First-principles data

| Formula | Space group | System | Theory | Remark | Result | experimental value |
|---|---|---|---|---|---|---|
| BaSrTi2O6 (barium strontium titanium oxide) | Amm2 | on the lattice of BaSrHf2O6 | PBEsol | - | direction-averaged hole mass mh (harmonic mean) 1.388 m_0 | - |
| LuZn3PAs2 | P-6m2 | +0.5% uniaxial strain along [0001] | LDA | doubtful | direction-averaged hole mass mh (harmonic mean) 0.133 m_0 | - |
| Ca4CSI2 | C2/m | - | PBE | doubtful | direction-averaged hole mass mh (harmonic mean) 2.082 m_0 | - |
| Sc2YAlO6 (scandium yttrium aluminum oxide) | R3 | - | LDA | doubtful | direction-averaged hole mass mh (harmonic mean) 1.253 m_0 | - |
| Na2PdC2 | P-3m1 | - | PBEsol | doubtful | direction-averaged hole mass mh (harmonic mean) 0.743 m_0 | - |
| SrCaS2 (strontium calcium sulfide) | P4/mmm | - | PBEsol | - | direction-averaged hole mass mh (harmonic mean) 0.483 m_0; polycrystalline shear modulus in the Voigt-Reuss-Hill approximation 37.56 GPa; VRH-averaged elastic modulus E 92.37 GPa; C11 104.1 GPa; C12 46.16 GPa | - |
| GaAl2P3 (gallium aluminum phosphide) | P3m1 | -0.8% biaxial strain in the (0001) plane | PBEsol+D3 | - | direction-averaged hole mass mh (harmonic mean) 0.293 m_0 | - |
| γ-CuI | - | +1% biaxial strain in the (111) plane | PBE | - | direction-averaged hole mass mh (harmonic mean) 0.436 m_0; total energy per atom referenced to zero strain 1.216 meV/atom; direction-averaged in-plane stress σip (positive for tension) 0.705 GPa | unstrained CuI (γ, F-43m): hole mass 1.4 m_e |
| 4H-SiC | - | +1.5% biaxial strain in the (0001) plane | revPBE | - | direction-averaged hole mass mh (harmonic mean) 0.591 m_0; total energy per atom referenced to zero strain 7.590 meV/atom; direction-averaged in-plane stress σip (positive for tension) 7.976 GPa | unstrained SiC (4H, P63mc): hole mass 1 m_e (density-of-states) |
| Al2InGaS6 | R3 | - | r2SCAN+rVV10 | - | direction-averaged hole mass mh (harmonic mean) 0.671 m_0 | - |
| LaLuAl2O6 | I-42m | - | PBEsol | - | direction-averaged hole mass mh (harmonic mean) 1.039 m_0 | - |
| Rb3Au3Sb2 | R-3m | - | PBE | - | direction-averaged hole mass mh (harmonic mean) 0.479 m_0 | - |
| NaLiBa2As2 (sodium lithium barium arsenide) | P-62m | +3% biaxial strain in the (10-10) plane | BLYP | - | direction-averaged hole mass mh (harmonic mean) 0.288 m_0 | - |
| Y3NbO7 (yttrium niobium oxide) | Cmmm | at 5 GPa | PW91 | - | direction-averaged hole mass mh (harmonic mean) 1.524 m_0 | - |
| CuInGeS4 | I-4 | -1.2% biaxial strain in the (001) plane | LDA | - | direction-averaged hole mass mh (harmonic mean) 0.388 m_0; total energy per atom referenced to zero strain 0.879 meV/atom; direction-averaged in-plane stress σip (positive for tension) -0.564 GPa | - |
| CuInW2O8 | P2 | +1% uniaxial strain along [001] | PBEsol | doubtful | direction-averaged hole mass mh (harmonic mean) 2.696 m_0; uniaxial stress σ (positive in tension) 1.656 GPa | - |